First-principles data

TbMgGa (20-21) (space group P-62m, hexagonal) by r2SCAN+rVV10 -> specific surface energy 1.42 J/m2
ZrNbNi$_6$ (0001) (space group P-6m2, hexagonal), no spin by DFT (r2SCAN) -> specific surface energy 2.19 J/m2